{"compound": "monoclinic Li₂ZnGeSe₂S₂", "space_group": "C2, No. 5", "method": "r²SCAN+rVV10", "magnetic moment [μ_B/atom]": 0.00}
{"compound": "rhombohedral SnGeTeS", "space_group": "R3m, No. 160", "method": "r²SCAN+rVV10", "magnetic moment [μ_B/atom]": 0.00}
{"compound": "MnCo2Zn", "space_group": "Fm-3m", "method": "r²SCAN", "magnetic moment [μ_B/atom]": 0.00}
{"compound": "rhombohedral CdTi₄(AsO₄)₆", "space_group": "R3̄, No. 148", "method": "r²SCAN", "magnetic moment [μ_B/atom]": 0.00}
{"compound": "hexagonal SrNi₂Pt₃", "space_group": "P6/mmm, No. 191", "method": "r²SCAN", "magnetic moment [μ_B/atom]": 0.00}
{"compound": "orthorhombic Sr₄NiWO₈", "space_group": "Cmmm, No. 65", "method": "r²SCAN", "magnetic moment [μ_B/atom]": 0.00}
{"compound": "cubic AgBiS₂", "space_group": "Fd3̄m, No. 227", "method": "r²SCAN+rVV10", "magnetic moment [μ_B/atom]": 0.00}
{"compound": "ScCo2Si2", "space_group": "I4/mmm", "method": "r²SCAN", "magnetic moment [μ_B/atom]": 0.00}
{"compound": "orthorhombic W₃ReC₄", "space_group": "Pmm2, No. 25", "method": "r²SCAN", "magnetic moment [μ_B/atom]": 0.00}
{"compound": "cubic YPa₃N₆", "space_group": "Ia3̄, No. 206", "method": "r²SCAN", "magnetic moment [μ_B/atom]": 0.00}
{"compound": "hexagonal La₂O₃", "method": "PBE0", "magnetic moment [μ_B/atom]": 0.00}
{"compound": "rhombohedral CsLa₂ThSb₂Te₂", "space_group": "R3̄m, No. 166", "method": "r²SCAN+rVV10", "magnetic moment [μ_B/atom]": 0.00}